Simulation summary

## TiSi2C3 [P3m1], -0.75% biaxial strain in the (0001) plane
GGA-PBEsol results
unit-cell edge length a: 3.120 Å
c: 7.888 Å
ρ_calc: 3.498 g/cm³
mean distance to the closest neighbouring atom: 1.907 Å
minimum first-shell distance around Ti: 1.977 Å
largest Ti–ligand distance in the first coordination shell: 2.071 Å